According to r2SCAN, the (110) Ag₃La₄Pd surface (space group P4/mmm) (13.2-Å-thick slab) has a work function of 2.8 eV.
According to TM, the (001) AsPd₂Se surface (space group P2₁/c) (14.2-Å-thick slab) has a work function of 5.0 eV.
At the r2SCAN level, the (112̄0) N₂TaY surface (space group P6₃/mmc) (7.9-Å-thick slab) shows a work function of 3.2 eV.
According to r2SCAN, the (11-20) surface of FeCo4Ni2 (space group R3m) (3.7 Å film) has a work function of 4.2 eV.
According to PBEsol, a slab cut parallel to the (110) plane of Ag₇Pt₃ (t_film ≈ 9 Å, surface ∥ parent {111}_cubic) has a work function of 5.0 eV.
At the SCAN+rVV10 level, a (100) film of Ta4Cr (about 7 Å thick ({210} on the underlying cubic axes), with V for the outermost Ta) (remark: doubtful) shows a work function of 4.0 eV.
At the r2SCAN level, the (101̄0) PoTi surface (space group P6₃/mmc) (9.7-Å-thick slab) shows a work function of 3.9 eV.
At the AM05 level, the (101) surface of Mn3B2 (space group P4/mbm) (5.1 Å film) shows a work function of 4.0 eV.
At the HSE06 level, the (100) CoFe₂Pt surface (space group I4̄m2) (7.2-Å-thick slab) shows a work function of 4.2 eV.
According to r2SCAN, the (10-10) surface of Y3NiIn2Ga3 (space group P-62m) (6.1 Å film) has a work function of 3.5 eV.
According to r2SCAN+D3(BJ), the (110) MgTiZn₂ surface (space group Fm3̄m) (11.1-Å-thick slab) has a work function of 4.4 eV.
At the PBEsol level, the (010) GeLaPtSi surface (space group P2₁/m) (13.0-Å-thick slab) shows a work function of 3.9 eV.